DFT results

r²SCAN+U gives MnP2O7 (space group P21) a site magnetic moment (max.) of 2.58 μB, a magnetic polarization J of 0.00 T and a ferromagnetic stabilization energy relative to the lowest competing magnetic order of -2 meV per magnetic atom.